Computed values

Compound & Space group & Functional & ΔEf [eV per atom] \\
\hline
Pd7Te & #225 & PET-MAD-S 1.6 (machine-learned potential) & -0.12 \\
HfIr5Al4 & #123 & r²SCAN+SOC & -1.03 \\
ScAgCuIn & #216 & r²SCAN+rVV10 & -0.33 \\
Ge3S2Se4 & #164 & rVV10 & -0.14 \\